Simulation summary

formula  system  method  remark  initial-state Ga 1s binding-energy shift (relative to its element's mean in the defect-free film) [eV]  initial-state Ga 1s binding-energy shift (relative to the same atom without the defect) [eV]
InGaZnO₄ in a low-density amorphous state at 5.24 g/cm³  Ga atom (bonded to 4 O; 3.67 Å from the defect) at an O vacancy holding two H (charge 0; as two H on metals; the missing O was bonded to 2 Ga and 2 Zn; nearest metals Ga at 1.8 Å, Zn at 2.1 Å, Ga at 2.7 Å, Zn at 2.7 Å and Zn at 3.6 Å)  r²SCAN  not checked against measurements; a learned potential made the glass; includes a lasting rearrangement of the glass; with the core hole its sign may differ  -0.46  -0.14